Computed values

With r2SCAN, we obtain for KOH·H2O in P2_1/c a cv at 298 K of 1.08 J g⁻¹ K⁻¹.

With r²SCAN+U, we obtain for MnVO3 in P-1 a cv at 298 K of 0.622 J g⁻¹ K⁻¹.

With r2SCAN, we obtain for ZnTiTeO6 in P-31c a cv at 298 K of 0.488 J g⁻¹ K⁻¹.

With r²SCAN+rVV10, we obtain for Ba2Ag2NpS5 in C2/m a cv at 298 K of 0.265 J g⁻¹ K⁻¹.